First-principles data

We ran LDA on B6N5As (P-62m) and found that its volume is 10.0 Å³/atom.